DFT results

| Compound | Case | Functional | Remark | Result |
|---|---|---|---|---|
| α-cristobalite SiO<sub>2</sub>(101) surface with 4.9 single silanol groups per nm² | band of the O-H stretch of OH bonded to Hf (the 2nd highest in wavenumber of 3 such; one mode per cell) at the reacting site before the step Hf-O-H* + InMe3 → Hf-O-InMe2* + CH4 (earlier: HfCl4 binds at O-H and loses Cl as HCl, then H2O replaces the grafted group's Cl with OH, releasing HCl (three times)), 1.6 nm² cell | r²SCAN+rVV10 | not checked against measurements | IR intensity per cell with the field normal to the surface 0.3 km/mol |
| clean Al(111) | band of the umbrella of CH3 bonded to N (one mode per cell) at the reacting site before the step SiMe3* → SiMe2* + Me* (earlier: SiMe3(NMe2) dissociates at its bond to NMe2), 1.1 nm² cell | DFT-PBEsol | not checked against measurements | IR intensity per cell with the field normal to the surface 0.0 km/mol |
| unpassivated Ge(100) reconstructed into asymmetric dimers with p(2×2) periodicity | band of the skeletal bend at Ge bonded to three Ge and N (one mode per cell) at the reacting site after the step Hf(NEtMe)4 → Hf(NEtMe)3* + NEtMe*, 1.3 nm² cell | rev-vdW-DF2 | not checked against measurements; the product may have lower forms | IR intensity per cell with the field normal to the surface 0.3 km/mol |
| amorphous InGaZnO<sub>4</sub> surface with 6.9 OH groups per nm² | band of the bend of OH bonded to Ga and In (mixed with the bend of OH bonded to two Zn; the 3rd highest in wavenumber of 4 such; one mode per cell) at the reacting site after the step O-H* + O-WF5* → (O)2WF4* + HF (earlier: WF6 binds at O-H and loses F as HF), 1.2 nm² cell | rev-vdW-DF2 | not checked against measurements; one small patch, and a learned potential made the glass; the product may have lower forms | IR intensity per cell with the field normal to the surface 4.5 km/mol |
| β-Si3N4(0001) with 6.0 NH2 and 6.0 NH per nm² | band of the antisymmetric N-H stretch of weakly hydrogen-bonded NH2 bonded to Hf and Si (the higher in wavenumber of 2 such; one mode per cell) at the reacting site after the step N-H* + N-HfCl3* → (N)2HfCl2* + HCl (earlier: HfCl4 binds at N-H and loses Cl as HCl), 1.5 nm² cell | DFT-PBEsol | not checked against measurements; another conformer than in r2SCAN+rVV10; the product may have lower forms; rough, from few k-points | I<sub>IR</sub> per cell (in-plane, x + y) 52 km/mol |
| clean Si(111) 2×2 adatom reconstruction | band of the wag of AsH2 bonded to Si (one mode per cell) at the reacting site after the step AsH3(g) → AsH2* + H* (at an adatom and the nearest rest atom (bare Si and bare Si)), 1.5 nm² cell | rev-vdW-DF2 | not checked against measurements; the product may have lower forms | IR intensity per cell with the field normal to the surface 9.5 km/mol |
| Si<sub>0.5</sub>Ge<sub>0.5</sub>(100) surface with OH on the dimer Si and H on the dimer Ge, in a zigzag pattern along each row | band of the Si-O stretch of OH bonded to Si (mixed with the motion of the slab's own bonds; bend of OH bonded to Si; 2 modes per cell) at the reacting site after the step O-H* + HfCl4 → O-HfCl3* + HCl, 1.2 nm² cell | r²SCAN+rVV10 | not checked against measurements; one random arrangement of the alloy; the product may have lower forms | IR intensity per cell with the field normal to the surface 0.1 km/mol |
| amorphous Al<sub>2</sub>O<sub>3</sub> surface with 7.2 OH groups per nm² | band of the bend of OH bonded to two Al (the 4th highest in wavenumber of 4 such; one mode per cell) at the reacting site after the step O-H* + HfCl4 → O-HfCl3* + HCl, 1.1 nm² cell | rev-vdW-DF2 | not checked against measurements; one small patch, and a learned potential made the glass; other bonds also changed, which the equation doesn't show; the product may have lower forms | IR intensity per cell with the field normal to the surface 26 km/mol |
| clean Ru(0001) | band of the skeletal bend at N bonded to two C and two Ru (mixed with the antisymmetric Ru-N stretch of N bonded to two C and two Ru; skeletal bend at Ru bonded to N and 9 Ru; the lower in wavenumber of 2 such; one mode per cell) at the reacting site after the step SiMe3* → SiMe2* + Me* (earlier: SiMe3(NMe2) dissociates at its bond to NMe2), 1.0 nm² cell | r²SCAN+rVV10 | not checked against measurements; the product may have lower forms | IR intensity per cell with the field normal to the surface 0.0 km/mol |
| clean Mo(110) | band of the B-F stretch of F bonded to B (one mode per cell) at the reacting site before the step F* + BF2* → BF3 (earlier: BF3 dissociates at its bond to F), 1.1 nm² cell | rev-vdW-DF2 | not checked against measurements | IR intensity per cell with the field normal to the surface 79 km/mol |
| amorphous HfO2 with 6.7 OH per nm² | band of the rock of CH3 bonded to Si (mixed with the antisymmetric Si-C stretch of CH3 bonded to Si; bend of OH bonded to two Hf; the 2nd highest in wavenumber of 3 such; 2 modes per cell) at the reacting site after the step O-H* + SiMe3(NMe2) → O-SiMe3* + HNMe2, 1.2 nm² cell | r²SCAN+rVV10 | not checked against measurements; one small patch, and a learned potential made the glass; the product may have lower forms | IR intensity per cell with the field normal to the surface 3.9 km/mol |